Calculated properties

## YMgIr [Pnma]
DFT-r2SCAN results
real part of the dielectric function at 633 nm: -1.6
imaginary dielectric function ε_2(633 nm): 22

## La3PtTe2 [I4/mmm]
r²SCAN+rVV10 results
volume-normalized absorption cross section of a small nanosphere in water (400–700 nm): 7.6 μm²/μm³
volume-normalized absorption cross section of a small nanosphere in water (700–1350 nm): 14 μm²/μm³

## PrZn2 [Imma]
DFT-r2SCAN results
single-crystal elastic constant C44: 19.9 GPa
single-crystal elastic constant C55: 34.8 GPa
single-crystal elastic constant C66: 18.4 GPa

## Y2AgAu [P4/mmm]
DFT-r2SCAN results
unscreened free-electron (Drude) plasma energy: 5.00 eV
smallest eigenvalue of the unscreened plasma frequency tensor: 4.86 eV
ħω of the lowest plasmon: 11.71 eV
plasmonic figure of merit −ε′/ε″ at 633 nm: 0.65
absorptance averaged over the solar spectrum in the opaque limit: 38 %
visible light transmission (VLT) through a 10 nm film: 55 %

## Na3In3CrBr8 [C2/m]
r²SCAN+U+rVV10 results
Cr–Br nearest-neighbor distance: 2.59 Å
Na–Br nearest-neighbor distance: 2.92 Å
In–Br nearest-neighbor distance: 3.24 Å

## C11H10ClN3O [P-1]
DFT-HSE06 results
computed band gap: 4.37 eV

## Ba2Au3As [Fmmm]
DFT-r2SCAN results
ρλ along the worst axis: 151 ×10⁻¹⁶ Ω m²

## RbSrRu2O8 [C2/m]
DFT-r2SCAN results
D(E_F): 0.44 per eV per atom